Calculated properties

r2SCAN with semicore states gives an O atom (bonded to 1 In, 2 Ga and 1 Zn at 1.88 to 2.22 Å) in amorphous indium gallium zinc oxide with an atomic ratio of In:Ga:Zn = 1:2:1 (sample 8, generated by quenching, no defect introduced) (remark: such values missed their lab check; a learned potential made the glass) a ¹⁷O quadrupole coupling constant (C_Q) of 2.25 MHz. r2SCAN molecular dynamics predicts that one impact of a neutral 5 eV F atom on Br/Si(100)-(2×1) (two Br per dimer, one on each atom) (normal incidence at 0 K, aimed 0.1 Å off the highest Si, the path missing an Br 2.1 Å above the top by 0.77 Å and a top-level Si by 0.10 Å, z measured downward from the host's highest atom, negative above it) (remark: one trajectory, not a mean) has a projectile–nearest-atom separation at 1.2 fs of 3.40 Å, a projectile–nearest-atom separation at 9.7 fs of 2.79 Å, a projectile–nearest-atom separation at 18 fs of 2.20 Å, a projectile–nearest-atom separation at 26.5 fs of 1.64 Å, a projectile–nearest-atom separation at 31.2 fs of 1.49 Å and a projectile–nearest-atom separation at 40.4 fs of 1.85 Å. r2SCAN on HSE06 geometries predicts that the complex formed by a tungsten dopant on an indium site and fluorine in an interstitial position (W<sub>In</sub>–F<sub>i</sub>) in monoclinic InGaZnO<sub>4</sub> (space group P2/m, #10) (Ga and Zn ordered in rows, charge +1, spin 1/2, on the In site with 6 O at a mean 2.19 Å, about Cs symmetry, nucleus: O with 1 W at 2.02 Å, 1 Zn at 2.08 Å and 2 In at 2.23 to 2.24 Å, 2.02 Å from the atom with the most spin, mean of 2 alike) (remark: sensitive to the k-mesh; in a test radical the isotropic part was over 25% off the all-electron value) has an isotropic hyperfine parameter a for ¹⁷O of -12.3 MHz and an A<sub>dip</sub>(¹⁷O) (A∥ = A<sub>iso</sub> + 2A_dip) of -4.90 MHz. r2SCAN+rVV10 on r2SCAN geometries predicts that one impact of a neutral 50 eV Ar atom on bare Cu(111) (incident at 75° from the normal, on a line that passes 1.68 Å from Cu at the top and 0.98 Å from Cu at the top, slab at 0 K, at the moment of the greatest force on the projectile) (remark: not checked against measurements; one trajectory, not a mean) has an E<sub>pot</sub> relative to the resting slab plus the isolated projectile of 4.05 eV. RPBE//rev-vdW-DF2 gives the reaction AlH3(N(CH3)3)* → AlH3* + N(CH3)3* on Al-terminated γ-TiAl(110) precovered with 7.3 Br per nm² (supercell area of 1.37 nm²) (remark: the layer has a lower arrangement that the search missed; the barrier may be too high, as the path starts above the reactants' lowest state; the saddle has no imaginary mode on a rigid slab; the surface itself rearranges; counts from the reactant's rearranged layer; the top may be too high, as its layer is in a higher form than the reactant's; may include a further rebuilding of the surface; any barrier to entering the layer is left out) a transition-state energy referenced to the vapour-phase reactant of 0.26 eV. PBEsol ΔSCF on r2SCAN+rVV10 geometries gives an N atom (in C6H20AlN3; bonded to H, 2 C and Al; donating an H bond to O; N-C 1.48 to 1.49 Å, N-Al 1.98 Å) of reacted Al(NMe2)3 (turned into C6H20AlN3 (with H2 from the slab, on O)) on α-quartz SiO<sub>2</sub>(0001) with a geminal silanol density of 9.7 nm⁻² (surface concentration Γ = 0.70 nm⁻²) (remark: not checked against measurements; other products may be lower) a N 1s binding energy shift relative to N bonded to 2 C and Al in gas-phase Al(NMe2)3 of 3.50 eV. r2SCAN+rVV10//rev-vdW-DF2 gives N(CH<sub>3</sub>)<sub>2</sub>* → CH<sub>3</sub>NCH<sub>2</sub>* + H*, Al/Cu-terminated η2-CuAl(001), axes b < c < a (remark: not checked against measurements) an energy of reaction with all species adsorbed separately of 0.24 eV. RPBE on r2SCAN+rVV10 geometries gives a shorted capacitor of tetragonal (P42/nmc) ZrO2 (100) between O-ended RuO2(100) electrodes (8 cation planes thick, clamped to the polar phase's lattice, pseudocubic indices, fourfold axis in the plane along the polar phase's long axis, rutile RuO2 strained to fit the film, single domain) (remark: the same calculation in HSE06 missed its lab check; an electrode reconstructed; an interface reacted; sensitive to spin) a conduction band offset from the electrode Fermi level, mean of both interfaces of 2.34 eV and a hole injection barrier averaged over the top and bottom electrodes of 1.76 eV.